With GW (G₀W₀@r²SCAN), we obtain for SrAu2SiSSe3 in P1 a calculated direct gap E_g,dir of 2.667 eV.

With rev-vdW-DF2, we obtain for Ba2ZnTeO6 in Fm-3m a calculated direct gap E_g,dir of 0.715 eV.

With DD-RSH-CAM, we obtain for HgPb2Cl4 in C2/m (in the unit cell of HgPb2Br4) a calculated direct gap E_g,dir of 3.736 eV.

With evGW0@r²SCAN, we obtain for half-Heusler ZrRuTe a calculated direct gap E_g,dir of 1.534 eV.

Calculations on stannite Cu2ZnSiTe4 (-1.5% [110] uniaxial strain) with hybrid DFT (HSE06) (remark: doubtful: the cell isn't fully relaxed) yield a calculated direct gap E_g,dir of 1.182 eV, an elastic strain energy of 1.430 meV per atom and a uniaxial stress (+ tensile, − compressive) of -1.753 GPa. When unstrained Cu2ZnSiTe4 (stannite, I-42m) is measured, the band gap is 1.47 eV (300 K, direct).

With PBEsol+D3(BJ), we obtain for TeO3 in P6322 a calculated direct gap E_g,dir of 0.613 eV.

With HSE06+D3, we obtain for H6O2ICl in R3m a calculated direct gap E_g,dir of 5.654 eV.

Calculations on Mg2CdZnTe4 in P-42m with r²SCAN+D3(BJ)-ATM yield a calculated direct gap E_g,dir of 2.108 eV.

With AM05, we obtain for C40 CrSi2 ((0001) in-plane biaxial strain of -3%) a calculated direct gap E_g,dir of 0.704 eV. Measurements on unstrained CrSi2 (P6222) find a smallest direct gap of 0.67 eV (optical absorption).

With hybrid DFT (HSE06), we obtain for C5Si3 in Amm2 (remark: doubtful) a calculated direct gap E_g,dir of 0.679 eV.

Calculations on ordered In0.25Al0.75P in Amm2 with hybrid DFT (HSE06) yield a calculated direct gap E_g,dir of 2.189 eV.

With evGW@r²SCAN, we obtain for ordered In0.25Ga0.75P in P-43m (in the unit cell of InGa3As4) a calculated direct gap E_g,dir of 1.440 eV.